* InGeF₅ (C2/m, No. 12): r2SCAN+rVV10 minimum In–F interatomic distance 2.04 Å, minimum Ge–F interatomic distance 2.07 Å
* FeRh₅Pt₂ (I4/mmm, No. 139): DFT (r2SCAN) net magnetization 0.0 Bohr magnetons per atom
* Y₃CoGa₃Sn₂ (P-62m, No. 189): DFT (r2SCAN) E_f -0.6 eV atom⁻¹
* HfPd₂Zn (Fm-3m, No. 225): DFT (r2SCAN) density of states at the Fermi energy 0.49 per eV per atom
* Na₂CaZnBi₂ (Pmc2₁, No. 26): r2SCAN+rVV10 CIE L* 73, color coordinate a* 0.00, CIELAB b* -2, CIELAB chroma C* 3
* Ta₆NbW₂ (C2/m, No. 12): DFT (r2SCAN) average Bader volume of Ta 17.0 Å³, average Bader volume of Nb 15.7 Å³, average Bader volume of W 19.9 Å³
* Sc₆Co₂Pt (Immm, No. 71): DFT (r2SCAN) NN Co–Co separation 2.12 Å, minimum Sc–Co interatomic distance 2.54 Å, minimum Sc–Pt interatomic distance 2.79 Å
* YCuSnTe₃ (Cmcm, No. 63): r2SCAN+rVV10 distance to the convex hull 49 meV atom⁻¹, cohesive energy E_c 4.01 eV atom⁻¹, mass per unit volume 6.44 g/cm^3, ΔH_f (incl. SOC) -0.755 eV atom⁻¹
* Sc4AgZnAl2 (R-3m): DFT (r2SCAN) aluminum 3p occupation number per atom 2.9, band center ε_3p − E_F of occupied Al states -2.17 eV
* BaGa₂SiO₆ (C2/c, No. 15): r2SCAN shifted to the HSE06 gap n(589 nm) for E ⊥ bc 1.68, refractive index n along [010] at λ = 589 nm 1.69, refractive index n_c at 589 nm 1.77
* zirconium (Fm-3m, No. 225): DFT (r2SCAN) R(450 nm) 52 %, R(550 nm) 54 %, R(633 nm) 59 %, R(650 nm) 60 %
* ZrTiS₄ (C2/m, No. 12): r2SCAN+rVV10 CB effective mass m_n* within the layers 0.58 m_e, electron effective mass m_n* (density of states) 1.9 m_e, CB effective density of states at room temperature 6.6e+19 cm⁻³, splitting between the lowest and second-lowest conduction bands 0.22 eV, hole effective mass m_p* 0.68 m_e, m_h* (∥ layers) 2.3 m_e
* ZrNbRh₆ (P6₃/mmc, No. 194): DFT (r2SCAN) zirconium 4d occupation number per atom 2.9, band center ε_4d − E_F of occupied Zr states -3.03 eV, niobium 4d occupation number per atom 4.0, band center ε_4d − E_F of occupied Nb states -2.77 eV, rhodium 4d occupation number per atom 8.2, band center ε_4d − E_F of occupied Rh states -2.81 eV
* Ti₂Nb (I4/mmm, No. 139): DFT (r2SCAN) minimum Ti–Nb interatomic distance 2.82 Å
* ZrNiP (P-6m2, No. 187): DFT (r2SCAN) CIE L* 71, color coordinate a* 0.00, CIELAB b* -1, CIELAB chroma C* 1
* HgBeTe2 (Pmc21): r2SCAN+rVV10 bulk modulus K 51 GPa
* Au₂InBi (Pmmn, No. 59): DFT (r2SCAN) ρλ along the worst axis 15.7 ×10⁻¹⁶ Ω m²
* C₆H₁₈SSi₂ (C2/c, No. 15): hybrid DFT (HSE06) calculated VBM–CBM gap 5.9 eV
* Ca9Sb3N2 (P-3m1): r2SCAN+rVV10 density of states at the Fermi energy 0.20 per eV per atom
* Ba₇Bi₄O (C2/m, No. 12): r2SCAN+rVV10 K/μ 2.10, speed of sound (longitudinal) 2.58 km/s, transverse sound velocity 1.39 km/s, v_m 1.55 km/s, Debye characteristic temperature 131 K, minimal lattice thermal conductivity (k_min) 0.24 W m-1 K-1
* C₃₄H₂₈O₂ (P-1, No. 2): r2SCAN+rVV10 average Bader volume of C 10.7 Å³, average Bader volume of H 6.6 Å³, average Bader volume of O 17.7 Å³
* FeCo₂CuN (P4/mmm, No. 123): DFT (r2SCAN) stiffness coefficient c11 398 GPa, stiffness coefficient c12 123 GPa, stiffness coefficient c13 95.4 GPa, stiffness coefficient c33 376 GPa, stiffness coefficient c44 57.4 GPa, stiffness coefficient c66 77.2 GPa
* Cu₂Te₂O₅Br₂ (P-4, No. 81): hybrid DFT (HSE06) calculated VBM–CBM gap 2.8 eV
* CaPdCuAl (R3m): DFT (r2SCAN) electric field gradient (EFG) V_zz at calcium nuclei -3.49 ×10²¹ V/m², Ca quadrupolar asymmetry parameter η_Q 0.00, magnitude of the Ca quadrupole coupling constant 3.45 MHz, highest NQR transition frequency for Ca 0.738 MHz, electric field gradient (EFG) V_zz at palladium nuclei 8.96 ×10²¹ V/m², Pd quadrupolar asymmetry parameter η_Q 0.00
* Mn3Ga2Br8 (C2/m): r2SCAN+U+rVV10 distance to the convex hull 79 meV atom⁻¹, mass per unit volume 4.08 g/cm^3
* CrV₅O₁₂ (C2, No. 5): r2SCAN+U V/N 13 Å³ per atom
* UPuCl6 (R-3): r2SCAN+U μ_U 2.68 Bohr magnetons, μ_Pu 4.76 Bohr magnetons
* Au₈Ge₂Bi (C2/m, No. 12): DFT (r2SCAN) minimum Au–Ge interatomic distance 2.52 Å, NN Au–Au separation 2.71 Å, minimum Au–Bi interatomic distance 3.07 Å
* La2CuZnAs2O2 (P-4m2): DFT (r2SCAN) electric field gradient (EFG) V_zz at lanthanum nuclei 7.13 ×10²¹ V/m², La quadrupolar asymmetry parameter η_Q 0.13, magnitude of the La quadrupole coupling constant 35.5 MHz, highest NQR transition frequency for La 7.60 MHz, electric field gradient (EFG) V_zz at copper nuclei 1.29 ×10²¹ V/m², Cu quadrupolar asymmetry parameter η_Q 0.00
* Mg2PdAg (Fm-3m): DFT (r2SCAN) interband part of Im ε(ω) at a photon energy of 0.5 eV 36, interband part of Im ε(ω) at a photon energy of 0.75 eV 21, interband part of Im ε(ω) at a photon energy of 1 eV 6.9, interband part of Im ε(ω) at a photon energy of 1.25 eV 3.5, interband part of Im ε(ω) at a photon energy of 1.5 eV 2.0, interband part of Im ε(ω) at a photon energy of 2 eV 2.1
* Nb₂V₃Rh (P6₃/mmc, No. 194): DFT (r2SCAN) density of states at the Fermi energy 0.93 per eV per atom
* TiMn₂Co (F-43m, No. 216): DFT (r2SCAN) V/N 13 Å³ per atom